DFT results

barium borophosphate (P3₁21, No. 152), (101̄0) surface
functional: r²SCAN
ionisation energy I at the semilocal level: 7.17 eV
χ (semilocal DFT): 0.77 eV

ZrHfBa₂N₄ (P4/nmm, No. 129), (101) surface
functional: r²SCAN
surface energy σ: 1.16 J/m²

Zn₂Nb₁₀C₇ (Pm, No. 6)
functional: r²SCAN
modulus of elasticity in shear: 126 GPa
Young's modulus (Y): 314 GPa

PtTa₂S₆ (Cc, No. 9)
functional: r2SCAN+rVV10
mean atomic volume: 20.4 Å3/atom